Computed values

Task: estimate the RPBE//r2SCAN+rVV10 result for the etch step (*O)3Si(OH) + HF(g) + H2O(g) → (*O)2SiF(OH) + *OH + H2O(g) (HF breaking the Si-O back bond, with H2O as the proton's relay) on amorphous SiO<sub>2</sub> surface with 1.4 free OH/nm² (at the Si that starts bonded to O at 1.62, O at 1.63, O at 1.65 and O at 1.66 Å, whose 1.66 Å bond breaks, 1.45 nm² cell) (remark: not checked against measurements; one patch of a glass that a learned potential made; one site of one small amorphous model; the surface is metastable, as it has a lower form).
Answer: energy of the adsorbed products relative to the separated reactants -1.54 eV

Q: What does rev-vdW-DF2 give for COH* → CO* + H* on Ir(211) (remark: not checked against measurements)?
A: The ΔE of reaction with adsorbates at infinite separation is -1.14 eV.